Within optB88-vdW//r2SCAN+rVV10, the reaction O-H* + Hf(MeCp)2Me(OMe) → O-Hf(MeCp)2(OMe)* + CH4 (Hf(MeCp)2Me(OMe) = methoxo(methyl)bis(methylcyclopentadienyl)hafnium) on methylated amorphous SiO2 (a model of SiOCH), with 2.8 Si-CH3 and 1.4 OH per nm² (1.45 nm² cell) (remark: r2SCAN+rVV10 missed its lab check on barriers; one patch of a glass that a learned potential made; the slab may have a lower form) is found to have a reaction barrier from the adsorbed state of 0.88 eV and an ETS relative to the separated reactants of -0.44 eV.

Within optB88-vdW//r2SCAN+rVV10, the reaction O-H* + Ru(PhEt)(Et-chd) → O-Ru(Et-chd)(PhEt·H)* (Ru(PhEt)(Et-chd) = (1-ethyl-1,4-cyclohexadiene)(ethylbenzene)ruthenium) on a-HfO2 with a surface OH coverage of 6.7 per nm² (1.19 nm² cell) (remark: r2SCAN+rVV10 missed its lab check on barriers; a lower path may exist; crowded by its periodic images; one patch of a glass that a learned potential made) is found to have a reaction barrier from the adsorbed state of 1.85 eV and an ETS relative to the separated reactants of 0.31 eV.

The reaction Si(nBu)(OH)3 → C4H11O3Si* + H* (by O-H scission; Si(nBu)(OH)3 = butyltrihydroxysilane) on bare Ru(0001) (1.01 nm² cell) was studied in optB88-vdW//r2SCAN+rVV10 (remark: r2SCAN+rVV10 missed its lab check on barriers), where its reaction barrier from the adsorbed state equals 0.53 eV and its ETS relative to the separated reactants equals -0.90 eV.

The reaction N-H* + MoO2Cl2 → N-MoO2Cl* + HCl (first ligand exchange) on Si(100)-(2×1) with 0.5 ML NH2 and 0.5 ML H, one of each per dimer, every NH2 on the same side of the dimer row (1.18 nm² cell) was studied in rev-vdW-DF2//r2SCAN+rVV10 (remark: r2SCAN+rVV10 missed its lab check on barriers), where its energy barrier measured from the adsorbed state equals 0.46 eV, its ETS relative to separated reactants equals -0.61 eV, its ΔE‡_rev (referenced to an intermediate) equals 0.37 eV and its effective energy barrier including the desorption step (largest climb from any state to any later state) equals 1.06 eV.

Within RPBE//r2SCAN+rVV10, the reaction HfCp(NMe2)3 → C11H22HfN3* + H* (by C-H scission, on the surface's metal atoms; HfCp(NMe2)3 = (cyclopentadienyl)tris(dimethylamido)hafnium) on W(110) with a (2×1) overlayer of 0.5 ML O in threefold hollow sites (1.13 nm² cell) (remark: r2SCAN+rVV10 missed its lab check on barriers; crowded by its periodic images) is found to have a reaction barrier from the adsorbed state of 1.46 eV and an ETS relative to the separated reactants of 3.45 eV.

The reaction PH2* → PH* + H* (decomposition of an adsorbed fragment; the group's H moves to a surface Si atom that is two bonds from its site, and its P atom bonds to a surface Si atom that is two bonds from its site) at the two atoms of one dimer (Si-PH2 and Ge-H) on Si(001)-(2×1) with no spectator adsorbates around the reaction site (2.36 nm² cell) was studied in RPBE//r2SCAN+rVV10 (remark: r2SCAN+rVV10 missed its lab check on barriers; a bare dimer is flat rather than buckled in some state; a spin crossing wasn't calculated; its electronic state is in doubt), where its reaction barrier equals 1.27 eV and its activation energy of the reverse reaction equals 1.26 eV.

Within rev-vdW-DF2//r2SCAN+rVV10, the reaction O-H* + MoCl5 → O-MoCl4* + HCl at a full inhibitor layer of aniline (bound by aniline + OH* → C6H6N* + H2O; 3.9 per nm²), less one molecule per cell, on a-Ta2O5 with a surface OH coverage of 4.7 per nm² (1.27 nm² cell) (remark: not checked against measurements; one patch of a glass that a learned potential made; the adsorbed precursor is ionized, so this holds only at about one per cell; the slab has a lower form) is found to have a reaction barrier from the adsorbed state of 0.92 eV.

Within rev-vdW-DF2//r2SCAN+rVV10, the reaction N-H* + Ru(acac)3 → N-Ru(acac)2* + Hacac (Ru(acac)3 = tris(acetylacetonato)ruthenium) on amorphous Si3N4 with 4.3×10¹⁴ cm⁻² NH2 and 4.3×10¹⁴ cm⁻² NH (2.33 nm² cell) (remark: r2SCAN+rVV10 missed its lab check on barriers; its edge-sharing tetrahedra may be unusually reactive; one patch of a glass that a learned potential made; the slab has a lower form) is found to have a reaction barrier from the adsorbed state of 1.60 eV and an ETS relative to the separated reactants of 0.61 eV.

Within HSE06-D3(BJ)//r2SCAN+rVV10, the reaction B2H6(g) → BH3* + BH3(g) (dissociative adsorption) at the two atoms of one dimer (bare Ge and bare Ge) on otherwise Cl-terminated Ge(001)-(2×1) (2.56 nm² cell) (remark: r2SCAN+rVV10 missed its lab check on barriers; the products lie above the transition state; the saddle covers only part of the step) is found to have an energy barrier measured from the adsorbed state of 0.85 eV, an ETS relative to separated reactants of 0.26 eV and an effective energy barrier including the desorption step (largest climb from any state to any later state) of 1.31 eV.

Within r2SCAN+rVV10, the etch step XeF2(g) → F (on 2 Cu) + XeF (on 2 Cu) (XeF2 breaking its Xe-F bond) on adsorbate-free Cu(100) (1.01 nm² cell) (remark: not checked against measurements; no saddle was found) is found to have an activation barrier relative to the initial state of 0.00 eV.

The reaction N-AlEt2* + NH3 → N-AlEt(NH2)* + C2H6 (co-reactant's ligand exchange; following N-H* + AlEt3 → N-AlEt2* + C2H6; the grafted Al is bonded to one N and one NH2 of the surface) on AlN(10-10) with NH2 on every surface Al and H on every surface N, one per atom (0.93 nm² cell) was studied in rev-vdW-DF2//r2SCAN+rVV10 (remark: r2SCAN+rVV10 missed its lab check on barriers; a higher saddle may lie on the way), where its energy barrier measured from the adsorbed state equals 1.36 eV, its ETS relative to separated reactants equals 0.98 eV and its reverse barrier from the adsorbed products equals 1.95 eV.

Within rev-vdW-DF2//r2SCAN+rVV10, the reaction BuCHCH2 → C6H11* + H* (by C-H scission, on the surface's metal atoms; BuCHCH2 = 1-hexene) on clean (100) surface of TiN (1.16 nm² cell) (remark: r2SCAN+rVV10 missed its lab check on barriers; crowded by its periodic images) is found to have a reaction barrier from the adsorbed state of 1.39 eV.

Within r2SCAN+rVV10, the reaction [C4H12NSi]* + Mo(PhEt)2 → [C4H12NSi]Mo(PhEt)* + PhEt (Mo(PhEt)2 = bis(ethylbenzene)molybdenum) at a full inhibitor layer of bis(dimethylamino)dimethylsilane (bound by SiMe2(NMe2)2 + H* → SiC4H12N* + C2H7N; 1.8 per nm²), less one molecule per cell, on a-Al2O3 with a surface OH coverage of 7.2 per nm² (1.11 nm² cell) (remark: not checked against measurements; crowded by its periodic images; from a constrained structure, not a true saddle; one patch of a glass that a learned potential made; the slab has a lower form) is found to have a reaction barrier from the adsorbed state of 3.12 eV.

The reaction Mg(C5H5)2(g) + H* → MgC5H5* + C5H6(g) (exchange with a surface group; the molecule's C atom bonds to the surface group's H atom, and the rest of the molecule stays on the surface) at a surface N atom on hydrogen-terminated GaN(000-1) surface (H on three top atoms in four, 1.05 nm² cell) was studied in rev-vdW-DF2//r2SCAN+rVV10 (remark: not checked against measurements; a lower path may exist), where its Ea from an intermediate equals 1.32 eV, its ETS relative to separated reactants equals 0.41 eV and its ΔE‡_rev (referenced to an intermediate) equals 0.58 eV.

Within rev-vdW-DF2//r2SCAN+rVV10, the reaction C5H13O3Si* + H* → C5H14O3Si at a full inhibitor layer of trimethoxy(propyl)silane (bound by Si(nPr)(OMe)3 + H* → SiC5H13O2* + CH4O; 2.0 per nm²) on a-TiO2 with a surface OH coverage of 4.1 per nm² (1.46 nm² cell) (remark: r2SCAN+rVV10 missed its lab check on layers' densities and losses; one patch of a glass that a learned potential made) is found to have an activation energy barrier of 0.78 eV, a ΔEr (products adsorbed on the surface) of 0.75 eV, a reaction energy including product desorption of 2.30 eV and an energy of desorption of the volatile product of 1.55 eV.